DFT results

With DFT-HSE06, we obtain for a C atom (bonded to 3 Si at 1.88 to 1.90 Å and 1 P at 1.89 Å; bonded to the added P; 1.4 Å into the 4H-SiC from the interface at the Si face (0001) of 4H-SiC) at a Si dangling bond (backed by three C) with P in place of the Si (charge 0; 0.6 Å into the 4H-SiC from the interface at the Si face (0001) of 4H-SiC) in a stack of SiO2 on the polar faces of 4H-SiC (remark: one small model of the interface) a ground-state IAO charge of C of -0.99 e.